{"formula": "clean Pt(111)", "case": "ordered monolayer of the phosphonic acid C18H39O3P (R-PO(OH)2 → RPO3* + H2, R = octadecyl), areal density 5 nm⁻², 1-molecule supercell", "xc": "optB88-vdW on rev-vdW-DF2 geometries", "remark": "not checked against measurements; noisy by about 0.05 eV", "work function of the unfunctionalized surface [eV]": 5.99}
{"formula": "tetragonal W₂N of β-Mo₂N type, bare (001) surface", "case": "ordered monolayer of the thiol C18H38S (R-SH → RS* + ½ H2, R = octadecyl), areal density 5.46 nm⁻², 1-molecule supercell", "xc": "optB88-vdW on rev-vdW-DF2 geometries", "remark": "not checked against measurements; noisy by about 0.05 eV", "work function of the unfunctionalized surface [eV]": 4.23}